Simulation summary

Task: estimate the LDA result for Si-site Bi (Bi_Si) (site 4 of 5) in Ge7Si5 (space group P3m1) (site fraction 1/15) (remark: doubtful: it includes the strain energy of another functional's geometry).
Answer: energy of substitution 1.4 eV

Q: What does PBE give for Pt substituting for Ni (site 2 of 2) in CoNi3Si8 (space group Pmmm) (1 in 6) (remark: doubtful: it includes the strain energy of another functional's geometry)?
A: The energy of substitution is 0.1 eV.

Q: What does MACE-MPA-0 (machine-learned potential) give for substitutional Cs (Cs_Ba) in barium (space group Im-3m) (site fraction 1/32)?
A: The energy of substitution is 0.6 eV.

Q: What does MACE-MPA-0 (machine-learned potential) give for Ta-site Zr (Zr_Ta) in Co6NbTa (space group P4/mmm) (site fraction 1/4)?
A: The energy of substitution is 0.4 eV.

Q: What does r²SCAN give for Ti-site Bi (Bi_Ti) (site 1 of 2) in HfN4NbTi2 (space group P3m1) (site fraction 1/8) (remark: doubtful: it includes the strain energy of another functional's geometry)?
A: The energy of substitution is 8.7 eV.

Q: What does r²SCAN give for S-site N (N_S) in Pb2Rh3S2 (space group R-3m) (site fraction 1/8)?
A: The energy of substitution is 2.4 eV.

Task: estimate the r²SCAN result for Sn-site Al (Al_Sn) in GeHfO8Sn2 (space group Immm) (site fraction 1/4) (remark: doubtful).
Answer: energy of substitution -1.2 eV

Q: What does PBE+D3(BJ) give for S-site Br (Br_S) (site 2 of 2) in Pt2S2SeTe (space group P3m1) (site fraction 1/8)?
A: The energy of substitution is 0.5 eV.

Q: What does MACE-MPA-0 (machine-learned potential) give for Na-site Cu (Cu_Na) in BKN2Na2 (space group I4/mmm) (site fraction 1/10)?
A: The energy of substitution is 1.0 eV.

Task: estimate the LDA result for Y-site Sc (Sc_Y) in Al2LaO6Y (space group R32) (site fraction 1/4) (remark: doubtful: it includes the strain energy of another functional's geometry).
Answer: energy of substitution 1.2 eV

Task: estimate the LDA result for Se-site Sb (Sb_Se) in GaInSeTe (space group R3m) (1 in every 7, with -2.4% equibiaxial strain parallel to (0001) in the ordered crystal's frame) (remark: doubtful: it includes the strain energy of another functional's geometry).
Answer: energy of substitution 1.5 eV

Q: What does r²SCAN give for Zn-site Li (Li_Zn) (site 2 of 5) in MgS3Te3Zn5 (space group Pm) (site fraction 1/10)?
A: The energy of substitution is -0.2 eV.

Q: What does rev-vdW-DF2 give for Sb substituting for Te (site 1 of 2) in In3GaTe2Se2 (space group P3m1) (1 in 8)?
A: The energy of substitution is 1.2 eV.

Task: estimate the PBEsol result for Se substituting for Sb (next to 4 Al) in GaAl2Sb3 (space group I-4m2) (1 in 15).
Answer: energy of substitution -0.1 eV

Q: What does PBE+D3 give for S-site As (As_S) (site 2 of 3) in alpha-aluminum sulfide (site fraction 1/18) (remark: doubtful: it includes the strain energy of another functional's geometry)?
A: The energy of substitution is 2.7 eV.

Q: What does PBE+D3(BJ) give for Se-site As (As_Se) in In4S2SeTe (space group P3m1) (site fraction 1/4)?
A: The energy of substitution is 1.5 eV.